DFT results

| Crystal | System | Method | Remark | Shortest bond from adsorbate C to surface Ru [Å] |
|---|---|---|---|---|
| HfCp2Me2 adsorbed on bare Ru(0001) | adsorbed as the whole molecule, 0.99 per square nanometre | rev-vdW-DF2 | at best metastable, as a reacted form is lower in r2SCAN+rVV10 | 2.18 |